Simulation summary

| Compound | Symmetry | Case | Functional | Remark | Result |
|---|---|---|---|---|---|
| Cr<sub>2</sub>GaC MAX phase | - | point defect Pb<sub>Ga</sub>, with 25% lead | DFT (PBEsol) | - | cell parameter a 2.912 Å; c 12.41 Å; average nearest-neighbor distance at the 12-coordinate dopant site 2.899 Å; change in average atomic volume 5.995 % |
| Cd2HgZn2Se5 | R3m | (11-20) surface, 4.2 Å film | r2SCAN+D4 | doubtful: it includes the strain energy of another functional's geometry | E<sub>surf</sub> 0.3 J/m² |
| Zr2Pt3Si4 | Cmce | (110) surface, 7.6 Å film | r2SCAN+SOC | - | work function φ 4.5 eV |
| YAgS<sub>2</sub> | P-42<sub>1</sub>m, No. 113 | (0 0 1) surface plane, 12.2-Å-thick slab | SevenNet-0 (machine-learned potential) | - | E<sub>surf</sub> 0.5 J/m² |
| VCu5Al2 | Pmmm | neutral Al-on-Cu antisite (next to 4 Al, 2 Cu and 2 V), 32-atom cell | HSE03 | - | density of states N(E) averaged over approximately E<sub>F</sub> ± 0.4 eV 0.208 states/eV per atom; net spin magnetic moment per cell 0.000 Bohr magnetons; largest local spin magnetic moment μ<sub>spin</sub> 2.286 Bohr magnetons |
| Mg<sub>4</sub>Au<sub>2</sub>Zn | R-3m, No. 166 | - | N12 | - | density of states N(E) averaged over approximately E<sub>F</sub> ± 0.4 eV 0.310 states/eV per atom |
| La<sub>2</sub>Ni<sub>3</sub>RhGe<sub>4</sub> | C222, No. 21 | point defect Bi<sub>Ge</sub> (site 1 of 3), 1-in-12 replacement | DFT (PBEsol) | - | density of states N(E) averaged over approximately E<sub>F</sub> ± 0.4 eV 0.647 states/eV per atom |
| TaZn<sub>2</sub>Al<sub>5</sub> | C2/m, No. 12 | point defect Hf<sub>Ta</sub>, 1-in-4 replacement | DFT (PBEsol) | - | density of states N(E) averaged over approximately E<sub>F</sub> ± 0.4 eV 0.365 states/eV per atom |
| Ru<sub>2</sub>CoNi<sub>2</sub>Al<sub>3</sub> | R3m, No. 160 | neutral point defect Va<sub>Co</sub>, 32 atoms per supercell | r2SCAN meta-GGA | - | average nearest-neighbor outward relaxation at the defect site -0.010 Å; largest displacement of a host atom 0.021 Å |
| ScMnSi | P4/nmm, No. 129 | (1 0 0) surface plane, 9.4-Å-thick slab | HSE06 hybrid DFT | doubtful | work function φ 3.7 eV |
| Ti<sub>2</sub>NbIn | Cmcm, No. 63 | (0 0 1) surface plane, 4.7-Å-thick slab | DFT (PBEsol) | doubtful: the cells may differ in a second way, such as a distortion that only some of them made, so their differences needn't come from the stated change | density of states N(E) averaged over approximately E<sub>F</sub> ± 0.2 eV 1.311 states/eV per atom |
| In<sub>2</sub>Se | P2<sub>1</sub>/m, No. 11 | - | HSEsol | - | average volume per atom 26 Å^3/atom |
| La<sub>3</sub>Rh<sub>2</sub>In<sub>2</sub>Ga | Amm2, No. 38 | - | DFT (PBEsol) | - | density of states N(E) averaged over approximately E<sub>F</sub> ± 0.4 eV 0.750 states/eV per atom; G<sub>VRH</sub> 24.00 GPa; E<sub>VRH</sub> 64.63 GPa; frequency of the highest optical mode at Γ in the computed cell 163.0 1/cm; ΔE<sub>mix</sub> vs. P-62m La<sub>3</sub>Rh<sub>2</sub>In<sub>3</sub> and P-62m La<sub>3</sub>Rh<sub>2</sub>Ga<sub>3</sub> 0.344 meV per atom; Poisson's ratio (Hill) 0.346 |
| Rb<sub>2</sub>Mn<sub>3</sub>O<sub>4</sub> | P-1, No. 2 | point defect Al<sub>Mn</sub> (site 2 of 2), 1-in-12 replacement | PBEsol+U | not the ground state; doubtful: the moment doesn't fit the electron count, so bands are partly filled on this k-mesh | net spin magnetic moment per cell 54.11 Bohr magnetons; largest local spin magnetic moment μ<sub>spin</sub> 4.657 Bohr magnetons |
| LaPtGa<sub>2</sub> | - | thin film exposing the (001) face, thickness ≈ 9 Å, indices referred to the ordered cell, In substituted for the outermost Ga | optB88-vdW | - | work function φ 4.3 eV |
| Li<sub>4</sub>Ba<sub>2</sub>SrCaP<sub>4</sub> | C2/m, No. 12 | - | DFT (PBEsol) | - | bulk modulus B 46 GPa |
| Sc<sub>6</sub>Ga<sub>2</sub>O | Fm-3m, No. 225 | - | DFT-LDA | - | density of states N(E) averaged over approximately E<sub>F</sub> ± 0.4 eV 0.939 states/eV per atom; G<sub>VRH</sub> 47.81 GPa; E<sub>VRH</sub> 122.0 GPa; elastic modulus C<sub>11</sub> 143.7 GPa; elastic modulus C<sub>12</sub> 64.50 GPa; elastic modulus C<sub>44</sub> 54.25 GPa |
| BaZnSn | P63/mmc | - | r2SCAN+SOC | - | density of states N(E) averaged over approximately E<sub>F</sub> ± 0.2 eV 0.193 states/eV per atom |
| Sc<sub>2</sub>CoSi<sub>2</sub> | P4/mbm, No. 127 | - | r2SCAN meta-GGA | - | density of states N(E) averaged over approximately E<sub>F</sub> ± 0.2 eV 0.690 states/eV per atom |
| Zn<sub>4</sub>SSe<sub>3</sub> | P-4m2, No. 115 | point defect Cu<sub>Zn</sub> (next to 4 Se), 1-in-16 replacement | r2SCAN meta-GGA | - | substitutional energy 1.7 eV |
| Sc2AgSi2 | P4/mbm | neutral Xe interstitial, 30-atom cell | DFT (PBEsol) | - | density of states N(E) averaged over approximately E<sub>F</sub> ± 0.4 eV 0.412 states/eV per atom |
| BeCdSe2 | Pna21 | (100) surface, 10.1 Å film | TASK | - | EA 2.8 eV |
| KAs<sub>2</sub> | C2/m, No. 12 | - | DFT (PBEsol) | - | transverse sound velocity v<sub>t</sub> of the polycrystalline aggregate 1.764 km s⁻¹; Debye characteristic temperature from elastic data 191.8 K |
| Y2Pt6P | R-3m | - | r2SCAN+SOC | doubtful: it includes the strain energy of another functional's geometry | formation energy from the elements -1.1 eV/atom |